We ran HLE17 on an ultrathin sheet of MnIrCl6 [C2] (1-layer-thick film) and found that its net spin moment is 0.50 μB per atom. We ran hybrid DFT (HSE06) on MnFe2Ni [I4/mmm] and found that its net spin moment is 2.49 μB per atom. We ran DFT-PBEsol on the (10-11) Fe2CoNi2 surface [R-3m] (4.3 Å thick film) and found that its net spin moment is 1.67 μB per atom. We ran DFT (r2SCAN) on YbCr2Si2 [I4/mmm] (remark: 4f moments left out) and found that its net spin moment is 0.11 μB per atom. We ran DFT (r2SCAN) on SmRh2B2C [I4/mmm] and found that its net spin moment is 0.88 μB per atom. We ran rVV10+U+SOC on the (001) Cd2CuP2O8 surface [P-1] (6.5 Å thick film) and found that its net spin moment is 0.08 μB per atom. We ran SCAN+rVV10 on Cr3Co5 [Cmmm] (remark: doubtful) and found that its net spin moment is 1.38 μB per atom. We ran DFT (r2SCAN) on the (101) IrCo4 surface [I4/m] (8.9 Å thick film) and found that its net spin moment is 1.76 μB per atom. We ran DFT (r2SCAN) on Dy2CuGa [P4/mmm] (remark: not the ground state) and found that its net spin moment is 2.47 μB per atom. When the (100) RhNi surface [I41/amd] (3.6 Å thick film) is calculated with DFT (r2SCAN), the net spin moment is 1.00 μB per atom. We ran DFT-PBEsol on the (100) WV2O6 surface [P42/mnm] (4.6 Å thick film) and found that its net spin moment is 0.44 μB per atom. We ran DFT (r2SCAN) on Ba2Co3O5 [Immm] and found that its net spin moment is 0.77 μB per atom. When Hf2WTiO8 [Imm2] is calculated with BLYP, the net spin moment is 0.17 μB per atom. When TbInS2 [C2/m] is calculated with DFT-PBEsol, the net spin moment is 1.50 μB per atom. When the (110) Co4PdNi surface [Amm2] (5.4 Å thick film) is calculated with DFT-PBEsol, the net spin moment is 1.35 μB per atom. We ran TASK on the (010) surface of Ti2Cu3Al [Cmmm] (12.7 Å film) and found that its net spin moment is 0.36 μB per atom. We ran r2SCAN+rVV10 on barium cobaltite [Cmcm] and found that its net spin moment is 0.60 μB per atom. When Ni4ZnO5 [Immm] is calculated with DFT (r2SCAN) (remark: not the ground state), the net spin moment is 0.80 μB per atom. When the (100) surface of Co2Pt2Ni3 [C2/m] (8.0 Å film) is calculated with DFT (r2SCAN), the net spin moment is 1.04 μB per atom. We ran HISS on HfZr2Co3 [P-3m1] (remark: doubtful) and found that its net spin moment is 0.48 μB per atom. When the (0001) NbCo2Ni surface [R-3m] (18.5 Å thick film) is calculated with DFT (r2SCAN), the net spin moment is 0.27 μB per atom. When the (110) surface of TaFeRhZn [F-43m] (4.2 Å film) is calculated with vdW-DF, the net spin moment is 0.31 μB per atom. We ran DFT (r2SCAN) on the (100) Cs2MnF2Cl4 surface [I4/mmm] (3.4 Å thick film) and found that its net spin moment is 0.33 μB per atom. When EuZn2Ga2 [P4/nmm] is calculated with HISS, the net spin moment is 1.40 μB per atom.